First-principles data

Within PBE, rhombohedral PdTi in R-3m is found to have an E_form of -0.4 eV atom⁻¹.